tantalum mononitride (TaN) (P-6m2, no. 187), Cl diffusing interstitially, at rest Cl takes a site of N and pushes that atom out, at the highest saddle for diffusion in three dimensions, Cl next to 1 N, host N displaced off the lattice sites by r²SCAN => lower local-mode energy ħω_⊥ of chlorine transverse to the path (frozen host) 51 meV, higher vibrational energy ħω of Cl perpendicular to the migration path (host atoms fixed) 75 meV